| Compound | Space group | System | Method | Remark | Total magnetic moment per atom [Bohr magnetons per atom] | lab value |
|---|---|---|---|---|---|---|
| YMnGe | - | (001) film, about 14 Å thick (on the ordered crystal's own axes), with Ga for the outermost Y | PBEsol | - | 0.69 | - |
| Fe5Ge3 | Im-3m | - | WC | - | 0.49 | Fe5Ge3 (B8_2, P63/mmc): saturation moment per atom 1 μB (0 K) |
| FeHfGe | I4/mmm | (100) surface, 7.5 Å slab | LDA | - | 0.23 | - |
| RuLiNa₄O₄ | C2 | - | PBEsol | - | 0.30 | - |
| Pt₂CoRh | R3̄m | (112̄0) surface, 4.0 Å slab | r2SCAN | - | 1.22 | - |
| BiPu | Fm3̄m | (110) surface, 6.7 Å slab | LDA | not the ground state | 2.60 | - |
| TaFeSr₂O₆ | - | (010) film, thickness ~11 Å, S replacing the outermost O atoms | HSE06 | doubtful: the result may owe much to the strain of another method's geometry | 0.40 | - |
| Co₂MgLi₉O₃ | P3̄m1 | - | r2SCAN | - | 0.20 | - |
| VYGe | P4/nmm | (001) surface, 7.6 Å slab | r2SCAN+D3(BJ) | - | 0.04 | - |
| FeMn₄Hf₅ | P4/mmm | - | r2SCAN | - | 0.99 | - |
| MoCo2Al | Fm-3m | (110) surface, 4.1 Å film | r2SCAN | - | 0.27 | - |
| Sn₂FeY₆ | P6̄2m | (101̄0) surface, 13.9 Å slab | vdW-DF2 | - | 0.02 | - |
| L12 NiFe₃ | Pm3̄m | (111) surface, 4.0 Å slab | r2SCAN | - | 2.36 | - |
| Ti₄EuBa₃O₁₀ | I4/mmm | - | r2SCAN | - | 0.41 | - |
| NiPtFe₂ | R3̄m | (112̄0) surface, 3.9 Å slab | HSE12s | - | 2.00 | - |
| HfMnAu4 | P4/mmm | - | MS-B86bl | - | 0.69 | - |
| AlNi₅ | P6̄2m | (101̄0) surface, 7.4 Å slab | HISS | - | 0.70 | - |
| PbFe₂Sr₂BaO₉ | P3̄m1 | - | TM | - | 0.53 | - |
| Fe2PdAl2B2 | Cmmm | - | PBEsol | - | 0.28 | - |
| CrLaAs₂ | R3̄m | (112̄0) surface, 4.0 Å slab | HSE06 | - | 0.75 | - |
| FePtO₂ | R3̄m | (112̄0) surface, 6.9 Å slab | HSE06 | - | 1.23 | - |
| InVF₃ | C2/m | (010) surface, 8.0 Å slab | HSEsol | - | 0.50 | - |
| GaMn₄C₂As | P6̄m2 | (112̄0) surface, 5.8 Å slab | r2SCAN | - | 1.25 | - |
| RuCr₃ | P4/mmm | (110) surface, 8.0 Å slab | TM | doubtful | 0.45 | - |